DFT results

At the DD-PBE0 + transition-state theory with r2SCAN prefactors level, interstitial O₂ in low-density a-InGaZnO₄ (5.24 g/cm³) (averaged over void-adjacent sites) (remark: a learned potential made the glass; not checked against measurements; only 4 of 8 sites gave a value; it may sooner change its charge at most sites; a lower hop is often missed; one hop doesn't show how mobile it is) shows a log₁₀(k/s⁻¹) of the lowest-barrier O₂ migration hop at 100 °C, q = 0 of -16.7, a log₁₀(k/s⁻¹) of the lowest-barrier O₂ migration hop at 250 °C, q = 0 of -8.8 and a log₁₀(k/s⁻¹) of the lowest-barrier O₂ migration hop at 400 °C, q = 0 of -4.5.